DFT results

Q: What does DFT-PBEsol give for ZrTaV2Ge2 (space group P4mm)?
A: The density of states within about 0.4 eV of the Fermi energy is 0.500 states/eV per atom.

Q: What does HSEsol give for AlSbSe4 (space group C2/m)?
A: The density of states within about 0.4 eV of the Fermi energy is 0.317 states/eV per atom.

Task: estimate the DFT-PBEsol result for a neutral Ag vacancy defect (next to 8 Ag, 2 Mg and 4 Y) in MgY2Ag5 (space group I4/mmm) (cell size N_atoms = 32).
Answer: density of states within about 0.4 eV of the Fermi energy 0.569 states/eV per atom

Q: What does DFT-HSE06 give for W substituting for Mo (site 2 of 4) in Mo9Pt2Ag (space group P2/m) (1 in 18)?
A: The density of states within about 0.4 eV of the Fermi energy is 0.594 states/eV per atom.

Task: estimate the DFT-r2SCAN result for Ni5Co5Cu (space group Cm).
Answer: density of states within about 0.4 eV of the Fermi energy 0.861 states/eV per atom, spin polarization P close to the Fermi level -69.25 % and largest atomic spin magnetic moment 1.926 Bohr magnetons

Q: What does BEEF-vdW give for a neutral Si interstitial in SrNiSi2 (space group R3m) (32-atom cell)?
A: The density of states within about 0.4 eV of the Fermi energy is 0.354 states/eV per atom.

Task: estimate the DFT-HSE06 result for a Ti substitutional on W in W2C (space group P-31m) (substituted fraction x = 1/18).
Answer: density of states within about 0.4 eV of the Fermi energy 0.408 states/eV per atom

Task: estimate the DFT-HSE06 result for a Ge substitutional on Al in Y6Al2O (space group Fm-3m) (12.5% Ge-doped).
Answer: density of states within about 0.4 eV of the Fermi energy 0.766 states/eV per atom

Q: What does DFT-PBEsol give for a Bi substitutional on Sn in SnSiC2 (space group R3m) (substituted fraction x = 1/7)?
A: The density of states within about 0.4 eV of the Fermi energy is 0.141 states/eV per atom.

Task: estimate the DFT-r2SCAN result for neutral Cr on the P site (site 1 of 3) in La2CrIr3P4 (space group P-4m2) (cell size N_atoms = 30) (remark: not the ground state).
Answer: density of states within about 0.4 eV of the Fermi energy 0.415 states/eV per atom, spin polarization P close to the Fermi level 7.27 %, net spin magnetic moment per cell 10.76 Bohr magnetons and largest atomic spin magnetic moment 3.004 Bohr magnetons

Q: What does LDA (VWN) give for V3Cr (space group P4/mmm)?
A: The density of states within about 0.4 eV of the Fermi energy is 1.348 states/eV per atom.

Q: What does N12 give for a Sn substitutional on Al in Ti5Al2C3 MAX phase (substituted fraction x = 1/8)?
A: The density of states within about 0.4 eV of the Fermi energy is 0.360 states/eV per atom.

Task: estimate the DFT-PBEsol result for a neutral Mo vacancy defect (site 2 of 3) in W4Mo3CrC8 (space group Amm2) (cell size N_atoms = 32).
Answer: density of states within about 0.4 eV of the Fermi energy 0.292 states/eV per atom

Task: estimate the BEEF-vdW result for Sr2FeO3Br (space group P4/nmm).
Answer: density of states within about 0.4 eV of the Fermi energy 0.341 states/eV per atom and largest atomic spin magnetic moment 3.673 Bohr magnetons

Q: What does DFT-r2SCAN give for a neutral Si vacancy defect in Sc2Zn3Si (space group Fmmm) (cell size N_atoms = 36)?
A: The density of states within about 0.4 eV of the Fermi energy is 0.537 states/eV per atom.

Task: estimate the DFT-HSE06 result for a Mg substitutional on Zr in ZrS (space group P4/nmm) (5% Mg-doped).
Answer: density of states within about 0.4 eV of the Fermi energy 0.430 states/eV per atom